First-principles data

Compound; Space group; Case; Method; Remark; Result
amorphous HfO2 surface at a coverage of 6.7 OH per nm²; -; adsorbed product of the step O-H* + O-Hf(C5H5)(NMe2)2* → (O)2Hf(C5H5)(NMe2)* + HNMe2 (earlier: HfCp(NMe2)3 binds at O-H and loses NMe2 as HNMe2), coverage 0.84 × 10¹⁴ cm⁻²; r²SCAN on r²SCAN+rVV10 geometries; "one small patch, and a learned potential made the glass; the product may have lower forms"; vacuum level (VL) shift due to the adsorbate, referenced to the adsorbate-free surface 0.08 eV
amorphous InGaZnO4; -; "O atom (bonded to 3 Ga; 2.90 Å from the defect) at interstitial H (charge -1; as H on metal; nearest metals Ga at 1.7 Å, Zn at 1.7 Å, Zn at 2.7 Å, Ga at 3.3 Å and Ga at 3.3 Å)"; DFT-r2SCAN; "not checked against measurements; a learned potential made the glass; usually not the lowest form at this charge; includes a lasting rearrangement of the glass; without the cell's charged background, about 0.2 eV higher per unit of positive charge; with the core hole its sign may differ"; "initial-state O 1s core-level shift (CLS) from the mean O binding energy in the defect-free film 0.09 eV; initial-state O 1s core-level binding energy shift relative to the same atom in the defect-free structure -0.36 eV"
a-InGaZnO (In:Ga:Zn = 10:1:1); -; "In atom (neighbours O at 2.09, 2.09, 2.12, 2.18, 2.32 and 2.35 Å; nearest metal Ga at 3.03 Å; 2.92 Å from the defect) at interstitial H (charge +1; as a hydroxyl; nearest metals In at 2.8 Å, In at 2.9 Å, In at 2.9 Å, In at 3.0 Å and In at 3.0 Å)"; DFT-r2SCAN; "not checked against measurements; a learned potential made the glass; includes a lasting rearrangement of the glass; without the cell's charged background, about 0.2 eV higher per unit of positive charge; with the core hole its sign may differ"; "initial-state In 1s core-level shift (CLS) from the mean In binding energy in the defect-free film -0.28 eV; initial-state In 1s core-level binding energy shift relative to the same atom in the defect-free structure -0.26 eV"
hydroxylated α-cristobalite SiO2(101) (4.9 OH/nm², single silanols); -; etch step (*O)3Si(NH2) + HF(g) + H2O(g) → (*O)3SiF + H2O(g) + NH3(g) (HF replacing NH2, with H2O as the proton's relay), periodic slab with a lateral area of 1.63 nm²; transition-state theory on HSE06-D3(BJ)//r²SCAN+rVV10; "r2SCAN+rVV10 missed its lab check on barriers; a higher saddle may lie on the way; a proton is already shared or passed in the adsorbed state; other bonds change too; the products lie above the transition state"; "log₁₀[k(25 °C)/s⁻¹] for reaction from the adsorbed complex -2.9; log₁₀[k(250 °C)/s⁻¹] for reaction from the adsorbed complex 3.6; log₁₀[k(600 °C)/s⁻¹] for reaction from the adsorbed complex 7.0"
N2H4(ad) → 2 NH2(ad) on Mo(110) (N(CH3)2 precoverage: 4.5 nm⁻²); -; simulation cell of 1.12 nm² in the surface plane; rev-vdW-DF2; "this method missed its lab check on clean surfaces' barriers; the layer rearranges into a higher form than its reference, and a lower one may exist; the barrier may be too high, as the path starts above the reactants' lowest state"; "E_a from the adsorbed reactant 0.83 eV; reverse barrier height, E_b,rev, from products at infinite separation on the surface 3.72 eV"
reaction ZrCp2Cl2* + AlI3* → ZrCp2Cl* + AlClI3* on Al-terminated D023-ZrAl3(110); -; -; rev-vdW-DF2; this method puts whole depositions too far uphill; surface reaction energy ΔE, each adsorbate in its own cell 0.58 eV
a-InGaZnO (In:Ga:Zn = 1:4:1); -; "O atom (bonded to 1 In and 2 Ga; 3.93 Å from the defect) at an O vacancy (charge 0; the missing O was bonded to 1 In, 1 Ga and 1 Zn; nearest metals Ga at 1.5 Å, In at 1.8 Å, Zn at 2.5 Å, Ga at 3.3 Å and Ga at 3.5 Å)"; HSE06 on r²SCAN geometries; "such values missed their lab check; a learned potential made the glass"; oxygen-17 quadrupolar coupling C_Q 4.08 MHz
AlN; -; H_i–Sc_Al complex, charge 0, spin 1/2, about Cs symmetry, nucleus: Al with 4 N at 1.88 to 1.90 Å, 3.95 Å from the atom with the most spin, mean of 2 alike; r²SCAN on HSE06 geometries; "this charge is never the stable one; the isotropic part lacks core polarization"; "isotropic ²⁷Al HFCC 26.7 MHz; ²⁷Al anisotropic hyperfine constant b (A∥ = a + 2b) 2.86 MHz"
vapor-phase ligand metathesis of In(CH3)Cl2 with Al(CH3)3 giving In(CH3)2Cl and Al(CH3)2Cl; -; -; CCSD(T)//ωB97X-D3(BJ); not checked against measurements; Δ_rH(298 K) -46.9 kJ mol⁻¹
a 3-atom Ti cluster on 4H-SiC(0001), with one H on each top Si atom; -; lowest form found, including any reaction with the surface; r²SCAN+rVV10; "this method missed its lab check; it reacts with the surface, and a lower structure may well be missing"; energy released per atom when isolated adatoms aggregate into the cluster (positive if exothermic) 1.62 eV
single Sb atom on freestanding pristine monolayer 1T-ZrS2; -; -; r²SCAN+rVV10; not checked against measurements; energy barrier for passing through the monolayer from its lowest-energy site 3.06 eV
anatase TiO2(001) hydroxylated to 4.7 terminal OH groups/nm²; -; "N atom (bonded to 3 C; one of 2 alike) of intact adsorbed 1,3-dimethylimidazol-2-ylidene, coverage 0.78 × 10¹⁴ cm⁻²"; r²SCAN+rVV10; "the real surface's full reconstruction is left out; at best metastable, as a reacted form is lower"; "length of the shortest nitrogen–carbon bond 1.36 Å; longest N-C bond distance 1.46 Å; Δz above the uppermost heavy atom of the adsorbate-free surface 1.7 Å"
a-InGaZnO (In:Ga:Zn = 1:3:6); -; "H atom (neighbours Zn at 1.64 Å (which has 3 O), Zn at 1.70 Å (3 O); nearest O at 2.42 and 2.64 Å) at interstitial H (charge -1; as H on metal; nearest metals Zn at 1.6 Å, Zn at 1.7 Å, Zn at 2.9 Å, Zn at 3.1 Å and Zn at 3.2 Å)"; DFT-r2SCAN; "such values missed their lab check, which had only other elements; a learned potential made the glass; usually not the lowest form at this charge; includes a lasting rearrangement of the glass; the sign means little, as η is near 1"; "NQCC C_Q for ²H 0.045 MHz; asymmetry parameter of the nuclear quadrupole interaction 0.96"
aqueous cleavage of the Si-O bond of Si-OH at a corner of the cage Si4O6, whose other corners bear H (a cluster model of SiO2) by acid hydrolysis with H3O⁺; -; 3 extra explicit H2O, [etchant] = 1 M, associative pathway; PBE0-D3(BJ)/SMD//B3LYP-D4; "this method missed its lab check; probably too high, as the hydronium must stay beside the bond"; "ΔG‡ at 25 °C (maximum rise in G from the reactants or any prior minimum) 70.8 kJ mol⁻¹; log10(k_Eyring/s⁻¹) per bond at 25 °C with 1 mol/L etchant 0.4"
cubic Ru; Fm-3m; pure shear stress on the (111) plane in the [11-2] direction; RPBE; "not checked against measurements; in r2SCAN an instability sets in before the peak"; shear strain (engineering) at peak stress 21 %
rhombohedral LaAlO3; R-3c; W_Al center; r²SCAN with HSE06 band edges; a charge may not be stable; lower end of the stable charge-state range -1 e
zinc-blende ZnS; F-43m; Vac_Zn–Ga_Zn complex, most stable configuration on the diffusion path; DFT-PBEsol; not checked against measurements; "minimum principal component of the elastic dipole tensor, charge state -1, Fermi level at the valence band maximum (positive for expansion) -5.2 eV; intermediate principal value of the force dipole tensor (elastic dipole, positive for dilation of the crystal) in the -1 charge state, E_F at the valence band top -5.1 eV; maximum eigenvalue of the elastic dipole tensor P_ij for q = -1 and E_F = E_VBM (positive = expansive) -4.7 eV"
initially unpassivated iridium (111) surface with oxygen adsorbed to an areal density of 23.6 atoms/nm²; -; removal of one surface atom as Ir(g), lateral cell area of 0.76 nm²; rev-vdW-DF2//r²SCAN+rVV10; "not checked against measurements; a rebuilt layer, which a real surface needn't reach; an upper bound; r2SCAN+rVV10's magnetism here may be an artefact"; removal energy at the easiest site found, with any ligands taken from the surface 7.91 eV
C; Fd-3m; Na on C's site, charge -1, spin 1, about C2v symmetry, nucleus: C with 4 C at 1.47 to 1.55 Å, 1.47 Å from the atom with the most spin, mean of 6 alike; DD-PBE0 on HSE06 geometries; -; "¹³C isotropic hyperfine parameter a_iso -10.9 MHz; anisotropic ¹³C HFC A_aniso (A∥ = A_iso + 2A_aniso) -0.60 MHz; ∫(ρ↑ − ρ↓) dV over the atom's Voronoi cell -0.002 electrons"
hexagonal WC; P-6m2; WC prototype, [10-11] tensile loading, all other stresses zero; DFT-r2SCAN; -; "smallest tungsten–carbon separation at maximum stress between atoms that were neighbours at zero strain 2.17 Å; d_max(W–C) at peak stress over pairs that are neighbors at zero strain 2.55 Å"
Mo3Si; Pm-3n; free-standing 1.41 nm thick (100) film, 11 atomic layers, both faces Mo/Si-terminated; PBEsol on rescaled r²SCAN geometries; -; density of states at the Fermi level 0.672 states/(eV atom)
hexagonal NbN; P-6m2; vacancy-assisted Rh migration, substitutional on the N site, paired with V_N; RPBE on r²SCAN geometries; not checked against measurements; solute–vacancy binding enthalpy at 0 K (positive when the pair is bound) 0.85 eV
InGaZnO4 (R3m) with Pb on 11.1% of the Zn sites (1.4×10²¹ cm⁻³); -; crystal with Ga and Zn in separate layers, periodic array of neutral dopants, at the undoped r2SCAN lattice, no spin-orbit coupling; DFT-r2SCAN; "not checked against measurements; one dopant per cell can't show mixed charge states"; host-band free-carrier count per dopant 0.00
gaseous Hf(CF3)(NMe2)3; -; name: tris(dimethylamido)(trifluoromethyl)hafnium; ωB97X-D3(BJ); -; energy of zero-point vibrations 7.053 eV